With r2SCAN ΔSCF, we obtain for an O atom (of a hydroxyl; neighbours Zn at 2.07 Å (which has 4 O), Zn at 2.07 Å (4 O), In at 2.45 Å (4 O); H at 0.971 Å; 0.97 Å from the defect) at interstitial H (charge -1; as a hydroxyl; nearest metals Zn at 2.4 Å, Zn at 2.4 Å, Ga at 2.8 Å, In at 2.9 Å and Ga at 3.0 Å) in amorphous In-Ga-Zn-O (In:Ga:Zn = 2:1:1) (remark: a learned potential made the glass; it may ionize in a larger cell; metals trap two of the electrons, and in HSE06 such forms are almost never as stable as charge +1; without the cell's charged background, about 0.2 eV higher per unit of positive charge) a core-level O 1s binding-energy shift (relative to its element's mean in the defect-free film) of 0.30 eV. Calculations on a C atom (bonded to 2 H, N and C; one of 6 alike) of intact adsorbed Ta(NtBu)(NEt2)3 on amorphous Al2O3 surface at a coverage of 7.2 OH per nm² (surface coverage 0.45 nm⁻²) with r2SCAN+rVV10 (remark: one small patch, and a learned potential made the glass; the surface is metastable, as it has a lower form; at best metastable, as a reacted form is lower) yield a shortest bond length C-H of 1.09 Å, a longest bond length C-H of 1.10 Å, a bond length C-N of 1.46 Å, a bond length C-C of 1.53 Å and a height above the adsorbate-free surface's top heavy atom of 1.5 Å. With r2SCAN molecular dynamics, we obtain for the recoil ejection of ZrCl from the surface of monoclinic-phase ZrO2 (-111), bare prior to replacing O with 2 Cl (3.0 per square nanometre) (single trajectory, E_recoil = 21.91 eV, ZrCl with its bridging ligands kicked collectively along the outward normal, 4 Zr–O + 1 Zr–Cl + 1 Cl–Zr bonds to the surface, Zr depth 2.35 Å below the top atom, cell area 1.33 nm², 0 K, leaving fragment = kicked atoms + ligands still attached − any lost) a rise of the departing fragment (at 9.17 fs) of 0.52 Å, a rise of the departing fragment (at 19.05 fs) of 1.04 Å, a rise of the departing fragment (at 29.54 fs) of 1.55 Å, a rise of the departing fragment (at 40.68 fs) of 2.03 Å, a rise of the departing fragment (at 54.04 fs) of 2.52 Å and a rise of the departing fragment (at 70.72 fs) of 3.04 Å. Calculations on the aqueous cleavage of the Si-H bond of Si(SiH3)(OH)2-H (a cluster model of silicon) by HF with H3O⁺ (3 further explicit waters, etchant at 1 mol/L, its parts already together, associative path) with DLPNO-CCSD(T)/CBS//B3LYP-D4 plus ωB97M-V/SMD solvation (remark: this method missed its lab check) yield a Gibbs energy barrier at 25 °C (largest rise from the reactants or any minimum reached first) of 72.9 kJ/mol and a log10 of the Eyring rate per bond in s⁻¹ (25 °C, 1 mol/L of preassociated etchant) of 0.0.